First-principles data

| crystal | space group | case | functional | ⁶⁹Ga quadrupole coupling constant [MHz] | net unpaired spin inside the atomic Voronoi polyhedron [electrons] |
|---|---|---|---|---|---|
| wurtzite GaN | P63mc | Ir on Ga's site, charge +1, spin 1/2, about Cs symmetry, nucleus: Ga with 4 N at 1.93 to 1.99 Å, 3.19 Å from the atom with the most spin, mean of 2 alike | PBEsol on HSE06 geometries | 13.6 | 0.001 |